First-principles data

Calculations on Co3Si (space group P6_3/mmc) with r²SCAN yield a Fermi-level density of states of 0.57 per eV per atom.
Calculations on La6In5Sb (space group Immm) with r²SCAN yield a Fermi-level density of states of 0.71 per eV per atom.
With r²SCAN, we obtain for Ca6AuIn2 (space group P4_2/mnm) a Fermi-level density of states of 0.33 per eV per atom.
With r²SCAN, we obtain for Ba4CuAg3 (space group Pmm2) a Fermi-level density of states of 0.75 per eV per atom.
Calculations on Pd4Cu3Bi (space group P4/mmm) with r²SCAN yield a Fermi-level density of states of 0.34 per eV per atom.
Calculations on Ca8La (space group I4/mmm) with r²SCAN yield a Fermi-level density of states of 0.88 per eV per atom.
With r²SCAN, we obtain for La2Pd4CuZn3 (space group P-4m2) a Fermi-level density of states of 0.45 per eV per atom.
Calculations on La2AgAl4Si3 (space group P-4m2) with r²SCAN yield a Fermi-level density of states of 0.37 per eV per atom.
With r²SCAN, we obtain for Ca5GeSi2 (space group I4/mcm) a Fermi-level density of states of 0.23 per eV per atom.
With r²SCAN, we obtain for HfZr4N6 (space group Cmcm) a Fermi-level density of states of 0.24 per eV per atom.
Calculations on La3Co13B2 (space group P6/mmm) with r²SCAN yield a Fermi-level density of states of 0.93 per eV per atom.
Calculations on MnAg2Zn4 (space group Cmmm) with r²SCAN yield a Fermi-level density of states of 0.34 per eV per atom.
Calculations on ScTiNiSi2 (space group C2/m) with r²SCAN yield a Fermi-level density of states of 0.45 per eV per atom.
With r2SCAN+U, we obtain for Ba2Gd2Co4O11 (space group P2/m) a Fermi-level density of states of 0.10 per eV per atom.
Calculations on La6RuAu5 (space group Immm) with r²SCAN yield a Fermi-level density of states of 0.80 per eV per atom.
Calculations on Ni2P (dinickel phosphide) (space group Pnma) with r²SCAN yield a Fermi-level density of states of 0.66 per eV per atom.